Relaxed structures from a DFT study of Fe on Ga's site next to interstitial N in GaN (P63mc)

They can include metastable forms and reference structures, such as a clean host or a free molecule. Learned potentials proposed many of the starting structures, and made any amorphous part.

A periodic cell (FeGa77N79, charge +1, net moment 3 μB), relaxed in HSE06:
157
Lattice="11.1438 -2.7574 5.1846 -1.592 -8.2721 10.3692 6.3679 -5.5148 -10.3692" pbc="T T T"
N 7.975 -6.456 -8.427
Ga 6.37 -7.347 -7.773
N 9.555 -7.354 -5.826
N 12.742 -7.352 -5.826
N 6.367 -7.342 -5.824
N 4.74 -4.611 -5.737
Ga 6.379 -9.185 -5.204
Ga 7.966 -6.441 -5.174
Ga 11.145 -6.434 -5.192
Ga 4.773 -6.461 -5.143
N 6.385 -9.181 -3.253
N 9.555 -9.19 -3.234
N 12.736 -9.19 -3.232
N 15.915 -9.177 -3.229
N 4.775 -6.446 -3.205
N 7.956 -6.435 -3.224
N 11.127 -6.432 -3.24
N 3.177 -3.68 -3.203
N 6.36 -3.675 -3.218
Ga 4.782 -10.068 -2.667
Ga 7.965 -10.11 -2.605
Ga 11.142 -10.112 -2.594
Ga 14.314 -10.13 -2.595
Ga 6.373 -7.354 -2.582
Ga 9.543 -7.355 -2.592
Ga 12.69 -7.354 -2.593
Ga 4.774 -4.6 -2.582
Ga 7.957 -4.595 -2.595
Ga 15.69 -7.453 -2.443
N 6.46 -12.919 -0.792
N 4.78 -10.089 -0.7
N 11.141 -4.606 -0.653
N 7.956 -10.117 -0.644
N 11.143 -10.11 -0.639
N 14.327 -10.107 -0.642
N 3.182 -7.358 -0.632
N 6.369 -7.364 -0.629
N 9.548 -7.359 -0.639
N 12.73 -7.351 -0.639
N 4.779 -4.603 -0.632
N 7.957 -4.602 -0.643
N 3.194 -1.848 -0.634
Ga 4.831 -11.979 -0.493
Ga 7.973 -11.959 -0.025
Ga 11.15 -11.946 0.001
Ga 14.323 -11.947 -0.014
Ga 6.368 -9.202 -0.006
Ga 9.55 -9.196 -0.002
Ga 12.732 -9.191 0.002
Ga 4.778 -6.438 -0.001
Ga 7.961 -6.437 -0.003
Ga 11.134 -6.439 0
Ga 14.296 -6.424 0.047
Ga 3.189 -3.683 -0.001
Ga 6.37 -3.68 -0.001
Ga 9.551 -3.689 -0.02
Ga 1.606 -0.923 -0.024
N 5.204 -12.194 1.397
N 7.991 -11.949 1.943
N 14.319 -11.939 1.936
N 3.168 -9.17 1.949
N 1.579 -6.42 1.949
N 9.552 -3.695 1.931
N 9.557 -14.708 1.953
N 11.154 -11.948 1.955
N 6.358 -9.197 1.961
N 9.545 -9.193 1.953
N 12.732 -9.19 1.955
N 4.78 -6.437 1.954
N 7.966 -6.434 1.952
N 11.141 -6.438 1.953
N 3.192 -3.683 1.951
N 6.373 -3.679 1.954
N 4.602 -11.848 2.423
Fe 6.427 -12.9 2.618
Ga 9.574 -12.874 2.594
Ga 12.74 -12.868 2.585
Ga 7.965 -10.114 2.601
Ga 11.141 -10.111 2.591
Ga 14.318 -10.108 2.6
Ga 9.554 -7.355 2.593
Ga 12.727 -7.356 2.603
Ga 3.166 -7.314 2.583
Ga 6.383 -7.332 2.593
Ga 1.59 -4.58 2.579
Ga 4.782 -4.596 2.59
Ga 7.962 -4.598 2.589
Ga 11.146 -4.599 2.58
Ga 3.2 -1.852 2.591
Ga 6.368 -1.842 2.587
Ga 4.751 -9.862 2.742
N 14.312 -15.636 4.483
N 9.558 -12.867 4.547
N 12.743 -12.872 4.546
N 1.602 -10.117 4.545
N 11.144 -10.112 4.545
N 3.192 -7.352 4.533
N 6.376 -7.351 4.546
N 9.556 -7.352 4.546
N 1.599 -4.584 4.528
N 4.782 -4.595 4.544
N 7.968 -4.59 4.547
N 11.147 -4.587 4.54
N 6.372 -12.867 4.587
N 4.774 -10.071 4.633
N 7.959 -10.109 4.552
N 12.734 -7.352 4.553
Ga 12.74 -14.707 5.169
Ga 14.331 -11.954 5.171
Ga 4.776 -11.948 5.205
Ga 7.971 -11.946 5.196
Ga 11.148 -11.948 5.182
Ga 3.158 -9.169 5.227
Ga 6.393 -9.174 5.226
Ga 9.556 -9.189 5.184
Ga 12.732 -9.19 5.181
Ga 1.606 -6.419 5.151
Ga 4.782 -6.431 5.182
Ga 7.968 -6.43 5.181
Ga 11.144 -6.428 5.182
Ga 3.191 -3.676 5.181
Ga 6.371 -3.676 5.181
Ga 9.558 -3.67 5.173
N 12.705 -14.703 7.134
N 7.959 -11.944 7.145
N 11.144 -11.949 7.137
N 9.551 -9.189 7.138
N 1.628 -6.42 7.093
N 4.785 -6.433 7.133
N 7.963 -6.437 7.135
N 11.137 -6.421 7.136
N 3.175 -9.186 7.162
N 6.374 -9.189 7.163
Ga 0.067 -7.389 7.654
Ga 9.547 -12.869 7.768
Ga 12.727 -12.863 7.782
Ga 1.591 -10.116 7.789
Ga 4.774 -10.11 7.782
Ga 7.965 -10.11 7.786
Ga 11.139 -10.108 7.772
Ga 9.555 -7.353 7.774
Ga 3.197 -7.345 7.779
Ga 6.369 -7.349 7.78
N 4.777 -10.115 9.731
N 7.963 -10.112 9.738
N 11.149 -10.111 9.728
N 3.201 -7.354 9.729
N 6.369 -7.35 9.727
N 9.556 -7.35 9.731
Ga 11.139 -11.964 10.338
Ga 3.19 -9.193 10.367
Ga 6.362 -9.189 10.352
Ga 9.555 -9.19 10.356
N 11.149 -11.985 12.28
N 6.357 -9.186 12.304
N 9.562 -9.194 12.331
Ga 7.928 -10.133 12.884

A periodic cell (FeGa77N79, charge -1, net moment 3 μB), relaxed in HSE06:
157
Lattice="11.1438 -2.7574 5.1846 -1.592 -8.2721 10.3692 6.3679 -5.5148 -10.3692" pbc="T T T"
N 8.004 -6.516 -8.439
Ga 6.394 -7.315 -7.79
N 9.562 -7.357 -5.819
N 6.366 -7.341 -5.823
N 12.744 -7.349 -5.825
N 4.717 -4.625 -5.696
Ga 6.379 -9.177 -5.208
Ga 7.968 -6.426 -5.184
Ga 11.146 -6.431 -5.194
Ga 4.771 -6.462 -5.142
N 6.382 -9.186 -3.254
N 9.555 -9.192 -3.233
N 12.73 -9.192 -3.227
N 15.893 -9.184 -3.201
N 4.775 -6.451 -3.196
N 7.957 -6.444 -3.216
N 11.13 -6.434 -3.236
N 3.169 -3.674 -3.197
N 6.355 -3.672 -3.219
Ga 4.784 -10.086 -2.65
Ga 7.963 -10.114 -2.602
Ga 11.141 -10.112 -2.592
Ga 14.32 -10.121 -2.586
Ga 6.375 -7.359 -2.58
Ga 9.545 -7.355 -2.591
Ga 12.708 -7.351 -2.594
Ga 4.774 -4.597 -2.59
Ga 7.954 -4.594 -2.613
Ga 15.782 -7.405 -2.443
N 6.481 -12.922 -0.822
N 4.782 -10.082 -0.697
N 11.142 -4.605 -0.657
N 7.958 -10.116 -0.65
N 11.141 -10.11 -0.636
N 14.318 -10.115 -0.629
N 3.18 -7.353 -0.631
N 6.371 -7.36 -0.627
N 9.548 -7.358 -0.635
N 12.723 -7.352 -0.635
N 4.779 -4.601 -0.634
N 7.958 -4.599 -0.65
N 3.195 -1.844 -0.64
Ga 4.86 -11.977 -0.366
Ga 7.953 -11.966 0.011
Ga 14.322 -11.95 -0.01
Ga 11.143 -11.949 0.006
Ga 3.192 -9.197 -0.006
Ga 6.371 -9.203 -0.001
Ga 9.543 -9.198 0.004
Ga 12.73 -9.19 0.006
Ga 4.779 -6.436 -0.001
Ga 7.96 -6.432 -0.001
Ga 11.133 -6.436 0.002
Ga 14.296 -6.428 0.049
Ga 3.19 -3.67 0.003
Ga 6.371 -3.678 -0.005
Ga 9.551 -3.685 -0.027
Ga 1.601 -0.895 0.016
N 5.053 -12.523 1.358
N 8.007 -11.934 1.94
N 14.323 -11.944 1.94
N 3.172 -9.16 1.947
N 9.556 -3.687 1.92
N 9.567 -14.709 1.953
N 11.16 -11.947 1.958
N 6.37 -9.187 1.954
N 9.551 -9.18 1.957
N 12.733 -9.187 1.961
N 1.585 -6.417 1.95
N 4.787 -6.437 1.954
N 7.966 -6.425 1.955
N 11.141 -6.429 1.956
N 3.208 -3.696 1.953
N 6.381 -3.677 1.953
N 4.588 -11.851 2.447
Fe 6.286 -12.852 2.645
Ga 9.541 -12.863 2.584
Ga 12.739 -12.87 2.587
Ga 7.96 -10.139 2.587
Ga 11.137 -10.111 2.59
Ga 14.32 -10.112 2.602
Ga 3.177 -7.328 2.58
Ga 6.382 -7.347 2.592
Ga 9.554 -7.35 2.594
Ga 12.725 -7.35 2.608
Ga 1.593 -4.57 2.572
Ga 4.79 -4.598 2.59
Ga 7.973 -4.587 2.599
Ga 11.146 -4.586 2.587
Ga 3.193 -1.843 2.588
Ga 6.372 -1.835 2.587
Ga 4.768 -9.986 2.68
N 14.305 -15.615 4.443
N 9.56 -12.864 4.548
N 12.743 -12.867 4.544
N 1.602 -10.118 4.539
N 11.144 -10.107 4.546
N 3.192 -7.345 4.53
N 6.381 -7.343 4.548
N 9.558 -7.343 4.547
N 1.6 -4.579 4.524
N 4.789 -4.594 4.546
N 11.144 -4.574 4.536
N 6.381 -12.869 4.649
N 4.77 -10.063 4.621
N 7.962 -10.102 4.551
N 12.732 -7.345 4.557
N 7.984 -4.574 4.555
Ga 1.608 -6.415 5.144
Ga 12.755 -14.709 5.171
Ga 4.774 -11.951 5.174
Ga 7.96 -11.948 5.189
Ga 11.147 -11.949 5.178
Ga 3.17 -9.173 5.209
Ga 6.382 -9.179 5.208
Ga 9.551 -9.184 5.178
Ga 12.732 -9.184 5.183
Ga 4.784 -6.431 5.18
Ga 7.971 -6.414 5.182
Ga 11.144 -6.407 5.186
Ga 3.194 -3.671 5.179
Ga 6.38 -3.671 5.184
Ga 9.585 -3.617 5.207
N 12.707 -14.711 7.135
N 11.149 -11.948 7.135
N 9.552 -9.187 7.135
N 1.628 -6.416 7.08
N 4.781 -6.433 7.133
N 7.957 -6.436 7.137
N 11.133 -6.422 7.136
N 7.967 -11.941 7.151
N 3.172 -9.182 7.153
N 6.371 -9.187 7.156
Ga 0.058 -7.381 7.655
Ga 9.551 -12.869 7.763
Ga 12.743 -12.871 7.77
Ga 1.586 -10.107 7.793
Ga 4.768 -10.111 7.773
Ga 7.964 -10.108 7.776
Ga 11.145 -10.107 7.762
Ga 3.188 -7.345 7.781
Ga 6.367 -7.35 7.775
Ga 9.556 -7.345 7.768
N 4.775 -10.113 9.726
N 7.962 -10.108 9.728
N 11.152 -10.11 9.716
N 3.201 -7.351 9.726
N 6.368 -7.349 9.724
N 9.555 -7.346 9.723
Ga 11.145 -11.963 10.331
Ga 6.359 -9.188 10.347
Ga 9.557 -9.187 10.345
Ga 3.183 -9.189 10.369
N 11.147 -11.98 12.268
N 6.359 -9.182 12.292
N 9.565 -9.191 12.298
Ga 7.94 -10.12 12.885

A periodic cell (FeGa77N79, net moment 4 μB), relaxed in HSE06:
157
Lattice="11.1438 -2.7574 5.1846 -1.592 -8.2721 10.3692 6.3679 -5.5148 -10.3692" pbc="T T T"
N 7.965 -6.435 -8.422
Ga 6.372 -7.345 -7.792
N 9.547 -7.357 -5.829
N 12.719 -7.36 -5.825
N 6.374 -7.34 -5.844
N 4.77 -4.598 -5.831
Ga 6.399 -9.176 -5.238
Ga 4.786 -6.435 -5.191
Ga 7.962 -6.429 -5.196
Ga 11.134 -6.437 -5.19
N 6.428 -9.163 -3.302
N 9.574 -9.188 -3.239
N 12.745 -9.191 -3.235
N 15.92 -9.194 -3.233
N 4.783 -6.442 -3.23
N 7.97 -6.428 -3.238
N 11.146 -6.431 -3.234
N 3.189 -3.687 -3.229
N 6.363 -3.678 -3.238
Ga 4.85 -10.157 -2.805
Ga 7.985 -10.104 -2.597
Ga 11.159 -10.11 -2.593
Ga 14.333 -10.11 -2.596
Ga 6.383 -7.353 -2.609
Ga 9.559 -7.353 -2.598
Ga 12.736 -7.355 -2.595
Ga 15.919 -7.349 -2.607
Ga 4.779 -4.604 -2.593
Ga 7.955 -4.593 -2.598
N 5.36 -10.267 -0.889
N 4.041 -10.381 -0.699
N 6.407 -12.918 -0.649
N 8.078 -10.109 -0.645
N 11.192 -10.117 -0.641
N 14.345 -10.112 -0.643
N 3.169 -7.361 -0.628
N 12.741 -7.356 -0.638
N 6.391 -7.342 -0.646
N 9.567 -7.349 -0.641
N 4.781 -4.618 -0.638
N 7.963 -4.59 -0.644
N 11.142 -4.594 -0.637
N 3.198 -1.858 -0.642
Fe 4.759 -11.979 -0.053
Ga 7.97 -11.953 -0.016
Ga 11.157 -11.954 0.001
Ga 14.33 -11.949 -0.017
Ga 9.627 -9.188 0.003
Ga 12.763 -9.193 0.004
Ga 6.57 -9.132 0.048
Ga 4.779 -6.455 0.008
Ga 7.982 -6.416 -0.003
Ga 11.154 -6.431 0
Ga 14.329 -6.441 0.004
Ga 3.194 -3.688 -0.005
Ga 6.368 -3.682 -0.002
Ga 9.552 -3.676 0
Ga 1.603 -0.941 -0.006
N 9.554 -14.708 1.949
N 14.355 -11.96 1.94
N 4.772 -11.938 1.937
N 7.961 -11.945 1.942
N 1.588 -6.431 1.949
N 3.19 -3.678 1.947
N 11.154 -11.952 1.954
N 3.141 -9.165 2.02
N 6.376 -9.183 1.965
N 9.564 -9.191 1.958
N 12.75 -9.202 1.961
N 4.775 -6.438 1.959
N 7.962 -6.437 1.951
N 11.149 -6.44 1.953
N 6.371 -3.678 1.951
N 9.552 -3.685 1.95
Ga 6.363 -12.862 2.571
Ga 9.551 -12.869 2.581
Ga 12.754 -12.87 2.615
Ga 4.762 -10.107 2.574
Ga 7.973 -10.117 2.598
Ga 11.152 -10.118 2.596
Ga 14.342 -10.13 2.593
Ga 9.556 -7.354 2.593
Ga 12.74 -7.359 2.59
Ga 3.177 -7.327 2.624
Ga 6.37 -7.343 2.605
Ga 1.598 -4.593 2.579
Ga 4.781 -4.594 2.59
Ga 7.962 -4.598 2.593
Ga 11.145 -4.599 2.592
Ga 3.187 -1.838 2.587
Ga 6.369 -1.837 2.592
N 14.278 -15.694 4.541
N 6.347 -12.866 4.531
N 9.49 -12.874 4.535
N 4.767 -10.107 4.533
N 7.951 -10.108 4.547
N 9.547 -7.352 4.546
N 12.736 -7.351 4.544
N 1.61 -4.601 4.526
N 4.78 -4.599 4.542
N 7.949 -4.617 4.544
N 11.145 -4.609 4.544
N 12.579 -12.863 4.561
N 1.584 -10.117 4.564
N 11.127 -10.104 4.552
N 6.362 -7.355 4.551
N 3.184 -7.345 4.566
Ga 12.722 -14.708 5.178
Ga 4.763 -11.947 5.173
Ga 7.923 -11.949 5.178
Ga 11.04 -11.943 5.193
Ga 3.179 -9.19 5.183
Ga 6.356 -9.193 5.179
Ga 9.539 -9.184 5.185
Ga 12.717 -9.174 5.182
Ga 1.59 -6.428 5.189
Ga 4.777 -6.43 5.193
Ga 7.954 -6.442 5.187
Ga 11.142 -6.437 5.182
Ga 3.193 -3.677 5.178
Ga 6.369 -3.679 5.18
Ga 9.543 -3.709 5.185
Ga 14.058 -11.876 5.304
N 12.731 -14.702 7.137
N 7.949 -11.948 7.132
N 11.119 -11.946 7.147
N 3.184 -9.193 7.137
N 6.361 -9.193 7.131
N 9.546 -9.191 7.139
N 1.596 -6.429 7.139
N 4.78 -6.433 7.142
N 7.96 -6.437 7.141
N 11.145 -6.434 7.136
Ga 9.534 -12.869 7.781
Ga 12.699 -12.878 7.807
Ga 1.596 -10.119 7.775
Ga 4.773 -10.113 7.775
Ga 7.95 -10.112 7.766
Ga 11.141 -10.11 7.772
Ga 0.014 -7.365 7.779
Ga 3.188 -7.354 7.777
Ga 6.368 -7.357 7.775
Ga 9.553 -7.353 7.773
N 4.78 -10.118 9.729
N 7.953 -10.117 9.715
N 11.156 -10.118 9.72
N 3.202 -7.36 9.729
N 6.377 -7.36 9.727
N 9.565 -7.358 9.731
Ga 9.554 -9.219 10.329
Ga 11.141 -11.951 10.375
Ga 3.188 -9.197 10.364
Ga 6.37 -9.194 10.371
N 11.148 -11.961 12.323
N 6.37 -9.188 12.325
N 9.557 -9.248 12.274
Ga 7.954 -10.114 12.966
